[r2SCAN meta-GGA] AgIn (Pm-3m) (remark: doubtful): mean Fermi velocity = 12.80 10⁵ m/s
[GW (G0W0@PBE)] ordered In0.25Ga0.75As (P-4m2): computed band gap = 0.85 eV; vs experimental value: In0.25Ga0.75As (alloy, F-43m): band gap = 1.18 eV (film, strained on GaAs, optical measurement)
[DFT (PBEsol)] Sn2CuCo (P-3m1), -0.8% isotropic strain within the (11-20) plane: density of states within about 0.2 eV of the Fermi level = 0.617 states/eV per atom, mean Fermi velocity = 5.592 10⁵ m/s, energy relative to the unstrained cell = 1.305 meV/atom
[WC] MnVHf (Imma), -2% axial strain in the [001] direction: volume = 14.6 Å³/atom
[rev-vdW-DF2] InCuO2 (P6_3/mmc), keeping the CuGaO2 lattice: computed band gap = 0.60 eV
[PET-OMAD-S (machine-learned potential)] ordered Ge0.5Si2.5N4 (Pm), under uniaxial strain of +2% in the [010] direction, other dimensions fixed: energy relative to the unstrained cell = 6.204 meV/atom, uniaxial stress, positive in tension = 9.071 GPa
[DFT-LDA] Ta2O5 (Pmm2), +1.6% biaxial strain in the (001) plane, other dimensions held: mean distance to the nearest neighbour = 1.943 Å, shortest distance from Ta to its first shell of neighbours = 1.926 Å, longest distance from Ta to its first shell of neighbours = 2.375 Å
[DFT (PBE)] VZrS4 (P-3m1): computed band gap = 0.00 eV